First-principles data

1. Br12 Ge3 Pb1 Rb4 (Im$\bar{3}$m, No. 229): r²SCAN+rVV10 NN Ge–Br separation 2.68 Å, NN Pb–Br separation 2.89 Å, NN Rb–Br separation 3.93 Å
2. P2 Y3 (Pnma, No. 62): r²SCAN NN Y–P separation 2.78 Å
3. Al1 Mn3 Y2 (R$\bar{3}$m, No. 166): r²SCAN Mn–Mn nearest-neighbor distance 2.78 Å, NN Mn–Al separation 2.79 Å, NN Y–Al separation 3.26 Å
4. Cs3 F1 O4 Se1 (I4/mcm, No. 140): r²SCAN NN Se–O separation 1.65 Å, NN Cs–F separation 2.95 Å
5. PbLaPaO2 (I4mm): r²SCAN NN Pa–O separation 2.26 Å, NN La–O separation 2.47 Å, NN Pb–Pa separation 3.50 Å
6. Al1 Ru5 Si2 Zr2 (P4/mbm, No. 127): r²SCAN NN Ru–Si separation 2.33 Å, NN Ru–Al separation 2.64 Å, NN Zr–Si separation 2.72 Å
7. TiRhPtAu (I-4m2): r²SCAN NN Rh–Au separation 2.77 Å, NN Ti–Pt separation 2.77 Å, NN Ti–Rh separation 2.77 Å
8. As2 Ge1 Rb2 (Ibam, No. 72): r²SCAN+rVV10 NN Ge–As separation 2.46 Å, NN Rb–Ge separation 3.54 Å
9. Al1 In3 Y3 (C2/m, No. 12): r²SCAN NN In–Al separation 2.74 Å, In–In nearest-neighbor distance 2.88 Å, NN Y–In separation 3.15 Å
10. Ni1 Rh2 Zn1 (I$\bar{4}$m2, No. 119): r²SCAN NN Ni–Rh separation 2.61 Å, NN Rh–Zn separation 2.61 Å
11. Cr1 Se4 V1 (P2/m, No. 10): r²SCAN+rVV10 NN V–Se separation 2.48 Å, NN Cr–Se separation 2.49 Å
12. Ba2 Sb2 Sr1 (P2$_1$/c, No. 14): r²SCAN+rVV10 NN Sr–Sb separation 3.15 Å, NN Ba–Sb separation 3.47 Å
13. Br6 K1 Li1 Ru1 (P312, No. 149): r²SCAN+rVV10 NN Ru–Br separation 2.49 Å, NN Li–Br separation 2.66 Å, NN K–Br separation 3.21 Å
14. Cl2 Co3 O10 Se4 (C2/m, No. 12): r²SCAN+U NN Se–O separation 1.66 Å, NN Co–O separation 2.06 Å, NN Co–Cl separation 2.42 Å
15. La2 N1 Pd1 (Cmcm, No. 63): r²SCAN NN La–N separation 2.43 Å, Pd–Pd nearest-neighbor distance 2.77 Å
16. B10 Cd1 La2 O19 (C2, No. 5): r²SCAN NN B–O separation 1.33 Å, NN La–O separation 2.24 Å, NN Cd–O separation 2.31 Å
17. Ce1 K3 Nb2 O8 (P$\bar{3}$m1, No. 164): r²SCAN+U NN Nb–O separation 1.79 Å, NN Ce–O separation 2.37 Å, NN K–O separation 2.48 Å
18. O6 Ta1 Yb3 (C2/m, No. 12): r²SCAN NN Ta–O separation 1.99 Å, NN Yb–O separation 2.23 Å
19. O12 Ru2 Sr6 Zn1 (C2/m, No. 12): r²SCAN NN Ru–O separation 1.88 Å, NN Zn–O separation 2.05 Å, NN Sr–O separation 2.39 Å
20. Fe1 Mo1 N2 (P6$_3$/mmc, No. 194): r²SCAN NN Mo–N separation 2.11 Å, NN Fe–N separation 2.18 Å
21. eta-Ti$_3$Zn$_3$O: r²SCAN NN Ti–O separation 2.11 Å, Zn–Zn nearest-neighbor distance 2.47 Å
22. Mg4 Pd3 (R$\bar{3}$, No. 148): r²SCAN NN Mg–Pd separation 2.72 Å, Mg–Mg nearest-neighbor distance 2.78 Å
23. V1 W7 (P4/mmm, No. 123): r²SCAN NN V–W separation 2.72 Å, W–W nearest-neighbor distance 2.72 Å
24. Cr3 Ga2 V3 (R32, No. 155): r²SCAN NN V–Cr separation 2.41 Å, NN Cr–Ga separation 2.65 Å
25. Ca2 Cl8 Pb1 Sn1 (P2/m, No. 10): r²SCAN+rVV10 NN Ca–Cl separation 2.73 Å, NN Sn–Cl separation 2.83 Å, NN Pb–Cl separation 2.88 Å
26. Mg2 Ru1 Sc2 (I4/mmm, No. 139): r²SCAN NN Sc–Ru separation 2.75 Å, Mg–Mg nearest-neighbor distance 3.09 Å
27. Ba2 Ca1 O6 Ta1 (C2/m, No. 12): r²SCAN NN Ta–O separation 1.99 Å, NN Ca–O separation 2.29 Å, NN Ba–O separation 2.75 Å
28. Co1 Mo2 Ni1 (Pmmm, No. 47): r²SCAN NN Mo–Co separation 2.62 Å, NN Mo–Ni separation 2.64 Å
29. RbSrPuCl6 (P-31c): r²SCAN+rVV10 NN Pu–Cl separation 2.73 Å, NN Sr–Cl separation 2.88 Å, NN Rb–Cl separation 3.25 Å
30. Rh4 Sc1 (I4/m, No. 87): r²SCAN Rh–Rh nearest-neighbor distance 2.64 Å, NN Sc–Rh separation 2.72 Å
31. CaLuCuSe3 (Cmcm): r²SCAN NN Cu–Se separation 2.42 Å, NN Lu–Se separation 2.80 Å, NN Ca–Se separation 2.98 Å
32. Ti4C3Bi (R-3m): r²SCAN NN Ti–C separation 2.07 Å, NN Ti–Bi separation 3.11 Å